DFT results

According to PBE, β-AlCo (+1% uniaxial strain along [111]) has a lowest q = 0 optical phonon frequency ν_opt (minus sign if imaginary) of 312.7 1/cm.
At the PET-OMat-S (machine-learned potential) level, ZnBeSe2 (#156) shows a lowest q = 0 optical phonon frequency ν_opt (minus sign if imaginary) of 74.65 1/cm.
At the optB86b-vdW level, Be (#194) (+1.6% biaxial strain in the (0001) plane) shows a lowest q = 0 optical phonon frequency ν_opt (minus sign if imaginary) of 458.2 1/cm.
At the PBE level, antiperovskite InSc3C (#221) shows a lowest q = 0 optical phonon frequency ν_opt (minus sign if imaginary) of 136.6 1/cm.
At the SevenNet-0 (machine-learned potential) level, NaCa (P4/mmm) shows a lowest q = 0 optical phonon frequency ν_opt (minus sign if imaginary) of 77.44 1/cm.
At the PBEsol level, alpha-AlLiO2 (#166) (-0.75% biaxial strain in the (0001) plane) shows a lowest q = 0 optical phonon frequency ν_opt (minus sign if imaginary) of 263.6 1/cm, a relative permittivity ε_r (electronic contribution, averaged over directions) of 3.101, a mean long-wavelength refractive index of 1.761 and a birefringence (n_e − n_o) of -0.049. As measured, unstrained AlLiO2 (phase not stated) has a refractive index of 1.6038 (at 589 nm, least principal value).
According to BLYP+D3, Zn5C2Te (#189) has a lowest q = 0 optical phonon frequency ν_opt (minus sign if imaginary) of 55.94 1/cm.
According to PET-MAD-S 1.6 (machine-learned potential), Te3MoO12 (#83) has a lowest q = 0 optical phonon frequency ν_opt (minus sign if imaginary) of -142.8 1/cm.